Simulation summary

Q: What does HSE06 hybrid DFT give for orthorhombic Zn$_2$Mg$_3$Cu (Amm2)?
A: The bulk modulus B$_0$ is 45 GPa.

Task: estimate the DFT (PBEsol) result for rhombohedral GaLuB$_2$O$_6$ (R$\bar{3}$).
Answer: bulk modulus B$_0$ 177 GPa

Q: What does DFT (PBEsol) give for cubic SnCa$_6$O$_8$ (Fm$\bar{3}$m)?
A: The bulk modulus B$_0$ is 106 GPa.

Q: What does MACE-MPA-0 (machine-learned potential) give for cubic Pt$_7$Hf (Fm$\bar{3}$m)?
A: The bulk modulus B$_0$ is 241 GPa.

Q: What does MACE-MPA-0 (machine-learned potential) give for Ta5NbC3 (P3m1)?
A: The bulk modulus B$_0$ is 286 GPa.

Q: What does SevenNet-l3i5 (machine-learned potential) give for cubic NbTlBa$_2$O$_6$ (Fm$\bar{3}$m)?
A: The bulk modulus B$_0$ is 117 GPa.

Task: estimate the DFT (PBEsol) result for tetragonal Al$_6$AgSr (P4/mmm).
Answer: bulk modulus B$_0$ 67 GPa

Task: estimate the HSE06 hybrid DFT result for BaBiSe3 (Imma).
Answer: bulk modulus B$_0$ 44 GPa

Q: What does HSE06 hybrid DFT give for CsBrCl2 (R-3m)?
A: The bulk modulus B$_0$ is 10 GPa.

Q: What does DFT (PBEsol) give for orthorhombic AuRhLa$_2$ (Amm2)?
A: The bulk modulus B$_0$ is 80 GPa.

Task: estimate the DFT (PBEsol) result for monoclinic Al$_2$Sc$_2$GaN$_5$ (C2).
Answer: bulk modulus B$_0$ 173 GPa

Q: What does PET-OMAD-S (machine-learned potential) give for monoclinic SnGa$_3$AlSb$_2$Te (Cm)?
A: The bulk modulus B$_0$ is 45 GPa.